DFT results

compound & symmetry & system & functional & remark & surface energy γ [J/m2] \\
\hline
Ti7Al13 (113) surface & P4/mmm & - & r²SCAN & - & 1.6 \\
ZrTaC2 & P63/mmc & (10-14) surface & r²SCAN & - & 2.6 \\
SrAs2O6 (10-12) surface & P63/mcm & - & r²SCAN & - & 0.8 \\
TiFeSb (100) surface & F-43m & - & r²SCAN & - & 1.6 \\
YMg3N3 & P63/mmc & (10-11) surface & r²SCAN & may be polar & 1.8 \\
Sr2La2Mg2TaSbO12 (21-3) surface & P21 & - & r²SCAN & may be polar & 1.5 \\
GaTiO3F (100) surface & P4/m & - & r²SCAN & - & 0.4 \\
Ac5Ge3 (10-12) surface & P63/mcm & - & r2SCAN+rVV10 & - & 0.9 \\
MgPt3Sn5 & Imm2 & (101) surface & GGA-PBEsol & - & 0.8 \\
La5Sm3O12 (02-21) surface & P3m1 & - & r²SCAN & - & 0.8 \\
Sc5SbTe5 (010) surface & C2/m & - & r2SCAN+rVV10 & - & 0.5 \\
Pt3B & P6322 & (20-21) surface & r²SCAN & - & 1.6 \\